formula & space group & case & method & remark & largest shift of a host atom [Å] \\
\hline
HfZr3Se6Te2 & P3m1 & neutral Se interstitial, 36-atom cell & r²SCAN+D3(BJ) & - & 0.575 \\
Zr$_{3}$Ge$_{2}$SiN$_{8}$ & No. 44 & neutral $\mathrm{Si_{i}}$ center, 28-site supercell & DFT (r2SCAN) & - & 1.816 \\
BaH2O7Br2 & C2/c & neutral O interstitial, 24-atom cell & DFT (r2SCAN) & - & 0.824 \\
Nb$_{4}$IrPd$_{3}$Si$_{4}$ & No. 6 & neutral $\mathrm{C_{i}}$ center, 24-site supercell & DFT (r2SCAN) & - & 0.157 \\
BaMg4Ge3 & P4/mmm & neutral Ba interstitial, 32-atom cell & DFT (r2SCAN) & - & 0.241 \\
Ru3Sn2S2 & R-3m & neutral H interstitial, 28-atom cell & DFT (r2SCAN) & - & 0.242 \\
CsPd2F5 & C2/m & neutral F interstitial, 32-atom cell & DFT (r2SCAN) & - & 0.541 \\
Sr$_{2}$CdTeO$_{6}$ & No. 12 & neutral $\mathrm{Li_{i}}$ center, 30-site supercell & DFT (r2SCAN) & - & 0.454 \\
Sr$_{2}$GeTe$_{4}$ & No. 40 & neutral $\mathrm{V_{Te}}$ center (site 1 of 3), 28-site supercell & hybrid DFT (HSE06) & - & 0.508 \\
Ba$_{4}$In$_{2}$O & No. 11 & neutral $\mathrm{N_{i}}$ center, 28-site supercell & DFT (r2SCAN) & - & 0.343 \\
BaTlO6I & P312 & neutral Tl interstitial, 27-atom cell & hybrid DFT (HSE06) & - & 1.054 \\
Li$_{10}$N$_{3}$Br & No. 187 & neutral $\mathrm{Xe_{i}}$ center, 28-site supercell & hybrid DFT (HSE06) & - & 1.466 \\
SrMg$_{2}$Sn$_{2}$ & No. 129 & neutral $\mathrm{Sr_{i}}$ center, 30-site supercell & DFT (r2SCAN) & - & 1.289 \\
Pd$_{2}$AuSn & No. 123 & neutral $\mathrm{O_{i}}$ center, 32-site supercell & DFT (r2SCAN) & - & 0.326 \\
MgZr2In & I4/mmm & neutral N interstitial, 32-atom cell & DFT (r2SCAN) & - & 0.151 \\
gallium fluoride (GaF$_{3}$) & No. 167 & neutral $\mathrm{H_{i}}$ center, 32-site supercell & DFT (r2SCAN) & - & 0.308 \\
SrRuP & P4/nmm & neutral Ru interstitial, 24-atom cell & DFT (r2SCAN) & - & 0.061 \\
Y$_{2}$Nb$_{2}$C$_{3}$ & No. 2 & neutral $\mathrm{V_{C}}$ center (next to 2 Nb), 35-site supercell & DFT (r2SCAN) & - & 0.145 \\
In2Ga2S3Se3 & Cm & neutral Ga interstitial, 30-atom cell & r²SCAN+D3(BJ) & - & 0.335 \\
AuBiAs & P213 & neutral Bi interstitial, 24-atom cell & DFT (r2SCAN) & - & 2.307 \\
titanium monosilicide (TiSi) & No. 63 & neutral $\mathrm{O_{i}}$ center, 24-site supercell & DFT (r2SCAN) & - & 0.171 \\
YZr$_{3}$Al$_{8}$ & No. 156 & neutral $\mathrm{V_{Al}}$ center (site 2 of 4), 36-site supercell & DFT (r2SCAN) & - & 0.101 \\
B$_{5}$PAs$_{3}$Sb & No. 160 & neutral $\mathrm{Li_{i}}$ center, 40-site supercell & DFT (r2SCAN) & - & 0.066 \\
Pt$_{3}$SnSeS$_{7}$ & No. 8 & neutral $\mathrm{F_{i}}$ center, 24-site supercell & r²SCAN+D3(BJ) & - & 0.996 \\
MoPd12 & Im-3 & neutral Mo interstitial, 26-atom cell & DFT (r2SCAN) & - & 0.371 \\
GaAlBN$_{3}$ & No. 36 & neutral $\mathrm{B_{i}}$ center, 24-site supercell & DFT (r2SCAN) & - & 0.726 \\
ZrSnS$_{2}$Se$_{2}$ & No. 8 & neutral $\mathrm{S_{i}}$ center, 24-site supercell & DFT (r2SCAN) & - & 1.696 \\
Pb$_{7}$S$_{2}$Se$_{3}$Te$_{2}$ & No. 2 & neutral $\mathrm{Li_{i}}$ center, 28-site supercell & DFT (r2SCAN) & - & 0.376 \\
BaGe$_{6}$ & No. 11 & neutral $\mathrm{B_{i}}$ center, 28-site supercell & DFT (r2SCAN) & - & 0.876 \\
Ba$_{2}$SrReO$_{6}$ & No. 12 & neutral $\mathrm{Cu_{i}}$ center, 30-site supercell & DFT (r2SCAN) & - & 0.576 \\
VMo2TaS8 & P-6m2 & neutral S interstitial, 36-atom cell & rVV10 & doubtful: the cells may differ in a second way, such as a distortion that only some of them made, so their differences needn't come from the stated change & 2.160 \\
PbCd$_{2}$Te$_{3}$ & No. 8 & neutral $\mathrm{O_{i}}$ center, 36-site supercell & hybrid DFT (HSE06) & - & 0.537 \\